DFT results

- GaN(10-10) slab with 9.1 HCl per nm² adsorbed on its originally bare surface, 0.99 nm² slab cell: r2SCAN+rVV10 (remark: a rebuilt layer, which a real surface needn't reach; from a provisional projection) mean Cl-Ga ICOHP (added Cl bonded to 1 Ga) -7.13 eV, mean Cl-Ga bond order ICOBI (added Cl bonded to 1 Ga) 0.91